Computed values

crystal & symmetry & system & method & result \\
\hline
SrCaC2O6 & R-3 & - & HSE06 & theoretical band gap 6.95 eV \\
Be2PtCo & Fm-3m & double counting: fixed, bands: pbesol, kelvin: 600 & PBEsol+DMFT at 600 K with a fixed double counting & magnetic ions' share of the states at the poorer edge of the gap by DMFT, taken as 0 if there is no gap or a wide band sets it 0.00 % \\
CrCo2Ge & P63/mmc & - & r2SCAN & shear modulus 82 GPa; Young's modulus 208 GPa \\
NiGe4 & R-3m & - & r2SCAN & formation energy -0.01 eV/atom \\
V2LaLiO6 & Cmmm & double counting: following, bands: pbesol, kelvin: 600 & PBEsol+DMFT at 600 K & magnetic ions' share of the states at the poorer edge of the gap by DMFT, taken as 0 if there is no gap or a wide band sets it 0.00 % \\
La2Ba3Sb4 & C2221 & - & r2SCAN & magnetic moment 0.00 μB/atom \\
Y2CoNi9 & Pmma & - & r2SCAN & formation energy -0.27 eV/atom \\
Fe4MnN5 & Imm2 & - & r2SCAN & shear modulus 55 GPa; Young's modulus 148 GPa \\